Simulation summary

Compound; Symmetry; Case; Method; Remark; ΔE_sub [eV]
SrCa3Sn4O12; Pm; In substituting for Sn (site 2 of 2), 1 in 8; PBEsol; -; 2.57
Cd7S2Se3Te2; #8; Bi_Te (site 1 of 2), 1 in every 6 substituted; r2SCAN+D3(BJ)-ATM+SOC; doubtful: it includes the strain energy of another functional's geometry; 1.90
ordered Sr0.5Ca0.5I2; #10; Br_I (next to 1 Ca and 2 Sr), 1 in every 16 substituted; r2SCAN+D3(BJ); -; -0.55
Mn6ZnGeN2; #123; Co_Zn, 1 in every 4 substituted; MACE-MPA-0 (machine-learned potential); -; 0.60
TiNbAl2; #119; Ga_Al (site 1 of 2), 1 in every 18 substituted; PBEsol; -; -0.14
Ag3CuAl3; #107; Pb_Ag (next to 4 Ag, 5 Al and 4 Cu), 1 in every 15 substituted; r2SCAN+rVV10; -; 1.62
HHgOF; P212121; Zn substituting for Hg, 1 in 8; LDA; doubtful: it includes the strain energy of another functional's geometry; -2.25
Ta2WAl; #123; Zn_Al, 1 in every 8 substituted; PBEsol; -; 0.35
MnFe2Ni2; #166; Ru_Fe, 1 in every 14 substituted; PBEsol; -; 0.31
HfNi2Si2; #139; Sb_Ni, 1 in every 10 substituted; MS0; doubtful: it includes the strain energy of another functional's geometry; 4.09
stannite-type copper zinc silicon selenide; -; In_Zn, 1 in every 4 substituted; rMS-RPBEl; -; 1.16
Nb3GaC2; #194; Pb_Ga, 1 in every 8 substituted; PBEsol; -; 1.28
β1-trinickel silicide; -; Cr_Si, 1 in every 8 substituted; PBEsol; -; 2.40
ordered Sn0.1875Si0.3125Ge0.5; #156; B_Si (site 1 of 5), 1 in every 15 substituted; MACE-MPA-0 (machine-learned potential); -; 1.57
ordered Cd0.2Hg0.8Te; #8; Al_Hg (site 2 of 2), 1 in every 12 substituted; PBEsol; doubtful; -0.07
titanium aluminide (TiAl); #51; Hf_Ti (next to 6 Al and 6 Ti), 1 in every 16 substituted; vdW-DF3-opt2; doubtful: it includes the strain energy of another functional's geometry; 0.29
Sc3Ni7P4; #12; Pt_Ni (site 2 of 4), 1 in every 14 substituted; SevenNet-l3i5 (machine-learned potential); -; 0.11
L12 PdCu3; -; Ag_Pd, 1 in every 8 substituted; HSE06; -; 0.71
Ta5NbAs3P3; P3m1; B substituting for P (site 1 of 3), 1 in 9; PET-MAD-S 1.6 (machine-learned potential); -; 1.70
Y2CoNi3As4; #21; Sb_As (site 3 of 3), 1 in every 12 substituted; PET-OMat-S (machine-learned potential); -; 0.57
9R-BaRuO3; R-3m; Rb substituting for Ba (site 2 of 2), 1 in 6; r²SCAN; -; 3.20
Ti4TaRu; #12; Zr_Ti (next to 1 Ru), 1 in every 24 substituted; PBEsol; -; 0.44
Ni2Cu3Al3; #189; Ga_Al, 1 in every 9 substituted; r2SCAN+SOC; doubtful: it includes the strain energy of another functional's geometry; 0.45
WC-type tungsten mononitride; -; Ni_W, 1 in every 18 substituted; PET-OMat-S (machine-learned potential); -; -0.66
chalcopyrite cadmium tin arsenide; -; Mg_Sn, 1 in every 8 substituted; PET-OMat-S (machine-learned potential); -; 0.26
Rb2NbCl6; #225; O_Cl, 1 in every 24 substituted; PBEsol; -; -1.75
Zr3Al2; P42/mnm; Hf substituting for Zr (site 2 of 3), 1 in 24; PBEsol; -; 0.15
Mg2Ir5B2Ge; #127; P_B, 1 in every 8 substituted; r²SCAN; doubtful; 1.11
Mn2FeNi; #123; Ru_Fe, 1 in every 8 substituted; PET-OMat-S (machine-learned potential); -; -0.12
tungsten diarsenide (WAs2); #12; Li_W, 1 in every 12 substituted; AM05; doubtful: it includes the strain energy of another functional's geometry; -0.27
Ir2Zn2Ga; P4/mbm; Al substituting for Zn, 1 in 12; PBEsol; -; -0.83
Ba2BiI; #166; Ca_Ba, 1 in every 14 substituted; r2SCAN+SOC; -; 0.60